Computed values

At the SCAN+rVV10 level, the Sn2Ir2Ca (110) surface (space group P4/nmm) (d_slab = 6.5 Å) shows a work function of 3.96 eV.

At the DFT-r2SCAN level, the PtRhW (100) surface (space group Imm2) (d_slab = 5.5 Å) shows a density of states within about 0.2 eV of the Fermi level of 0.723 states/eV per atom.

At the BEEF-vdW level, bismuth at the silicon position in zinc orthosilicate-V (space group Imma) (1 of 4 replaced) shows a substitution energy of 6.03 eV.

According to DFT-PBEsol, Mo6W3Nb (space group P21/m) has a lowest optical phonon at the zone centre (negative if imaginary) of 112.2 cm⁻¹.

At the DFT-HSE06 level, Ga2AlLi3S6 (space group Cm) shows an energy of mixing from LiAlS2 and LiGaS2 in the R3m structure of 0.398 meV/atom.

According to HSEsol, cadmium hexafluorozirconate (space group Fm-3m) has a theoretical band gap of 8.14 eV.

According to DD-r2SCANH, vacancy-ordered double perovskite rubidium hexachlorotitanate(IV) has a theoretical band gap of 5.17 eV.

At the PET-OMat-S (machine-learned potential) level, Al2Ag2Ba (space group P4/nmm) shows an elastic constant C44 of 19.81 GPa, a Poisson's ratio (Hill average) of 0.403, a longitudinal speed of sound in a polycrystal of 3.331 km/s, a transverse speed of sound in a polycrystal of 1.345 km/s and an elastic Debye temperature of 157.1 K.

According to rev-vdW-DF2, aluminum at the gallium position in GaMoTa2 (space group P4/mmm) (1 of 8 replaced) (remark: doubtful: it includes the strain energy of another functional's geometry) has a substitution energy of 0.04 eV.

At the DFT-HSE06 level, O substituting for P (site 4 of 4) in Nb8As3P5 (space group Amm2) (1 in 10) shows a theoretical gap between filled and empty levels of 0.000 eV.

At the mBEEF level, K2Sb2STeSe2 (space group P1) shows a mean electron effective mass of 0.38 m_e.

According to r2SCAN+D3(BJ)-ATM, lithium at the tantalum position in D022 tantalum trialuminide (1 of 9 replaced) has a substitution energy of 1.52 eV.

At the r2SCAN+D3(BJ) level, a neutral vanadium-on-sulfur antisite defect (site 6 of 6) in VMo3S6Se2 (space group P3m1) (pure-element reservoirs, 36-atom supercell) (remark: doubtful: it includes the strain energy of another functional's geometry) shows a formation energy of 3.74 eV.

At the WC level, indium at the cadmium position (next to 1 S, 2 Se and 1 Te) in Cd5SSeTe3 (space group P1) (1 of 15 replaced) (remark: doubtful: it includes the strain energy of another functional's geometry) shows a substitution energy of 0.68 eV.

At the DFT (LDA) level, a neutral Cd vacancy (site 1 of 4) in Cd5Hg3Te8 (space group P-4) (32-atom cell, from the pure elements) (remark: doubtful: it includes the strain energy of another functional's geometry) shows a formation energy of 2.44 eV.

At the PET-OMAD-S (machine-learned potential) level, In3NPSb (space group Cm) shows a shear modulus (Hill average) of 17.66 GPa, a Young's modulus (Hill average) of 48.31 GPa, a Poisson's ratio (Hill average) of 0.368, a longitudinal speed of sound in a polycrystal of 3.820 km/s, a transverse speed of sound in a polycrystal of 1.745 km/s and an elastic Debye temperature of 201.9 K.